Simulation summary

rhombohedral perovskite LaAlO3, vanadium dopant on an aluminum site, minimum-energy configuration at every charge state by DD-r²SCAN (remark: rough, as the host's stress is far from linear; the supercell may bias an open shell's anisotropy; not checked against measurements) -> lowest principal value of the elastic dipole tensor for q = +1, EF = E_VBM (positive = expansive) 3.4 eV, intermediate principal double-force moment of the defect (elastic dipole, positive = expansive), charge +1, Fermi level at the top of the valence band 4.5 eV, largest eigenvalue of the defect force-dipole tensor at charge +1, with the Fermi level at the valence band edge (positive when the defect expands the lattice) 5.6 eV
4H-SiC, (Cl(C) + Al(Si)) complex, minimum-energy configuration at every charge state by DD-r²SCAN (remark: not checked against measurements) -> lowest principal elastic dipole moment at charge 0 (positive sign: defect expands the lattice) 15.8 eV, P2 (q = 0), elastic dipole tensor eigenvalue with P1 ≤ P2 ≤ P3 (positive for expansion) 21.6 eV, largest eigenvalue of the defect force-dipole tensor at charge 0 (positive when the defect expands the lattice) 26.7 eV
HfZrO4 [#7], (La(Hf) + C(O)) complex, alloy with ordered site occupancies, energetically preferred defect structure taken separately for each charge by DD-r²SCAN (remark: the pair may not be bound; not checked against measurements) -> lowest principal value of the elastic dipole tensor for q = -3, EF = E_VBM (positive = expansive) 24.9 eV, intermediate principal double-force moment of the defect (elastic dipole, positive = expansive), charge -3, Fermi level at the top of the valence band 38.0 eV, largest eigenvalue of the defect force-dipole tensor at charge -3, with the Fermi level at the valence band edge (positive when the defect expands the lattice) 45.4 eV
CaF2 [Fm-3m], interstitial Ge, in the lowest form on its migration path by DFT-HSE06 (remark: depends on the cell's size; not checked against measurements) -> lowest principal value of the elastic dipole tensor for q = +2, EF = E_VBM (positive = expansive) 12.1 eV, intermediate principal double-force moment of the defect (elastic dipole, positive = expansive), charge +2, Fermi level at the top of the valence band 12.1 eV, largest eigenvalue of the defect force-dipole tensor at charge +2, with the Fermi level at the valence band edge (positive when the defect expands the lattice) 13.2 eV